Computed values

W5Al2C3 (space group R-3m), -4.5% biaxial strain in the (11-20) plane / r2SCAN meta-GGA / lattice constant c 46.24 Å / density 13.65 g/cm³ / mean distance to the nearest neighbour 2.185 Å / shortest distance from C to its first shell of neighbours 2.044 Å / longest distance from C to its first shell of neighbours 2.193 Å / strain normal to the (11-20) plane 5.343 %
ordered Cd0.5Zn0.5 (space group Pm-3m) / GGA-PBEsol (remark: doubtful: the cell is unstable against strain in DFT) / elastic constant C11 41.03 GPa / elastic constant C12 76.21 GPa / elastic constant C44 -1.50 GPa
CeCo3B2 (space group P6/mmm), +3% (0001) biaxial strain / r2SCAN meta-GGA / energy relative to the unstrained cell 17.61 meV/atom / mean in-plane stress, positive in tension 8.330 GPa
MnFe8Co3Ni4 (space group P4mm) / GGA-PBEsol (remark: doubtful) / density of states within about 0.4 eV of the Fermi level 1.222 states/eV per atom / spin polarisation near the Fermi level -7.76 % / largest spin moment on one atom 2.547 μB